| compound | space group | functional | result |
|---|---|---|---|
| Hf₆Sc₅B₁₀C₆ | P3̄m1, no. 164 | r²SCAN+rVV10 | density 8.15 g/cm³; energy above competing phases 50 meV/atom; cohesive energy 7.27 eV/atom; states at Fermi level 0.21 per eV per atom |
| zirconium oxide Zr₉O₁₀ | Cm, no. 8 | r2SCAN | density 6.87 g/cm³; energy above competing phases 38 meV/atom; cohesive energy 7.19 eV/atom |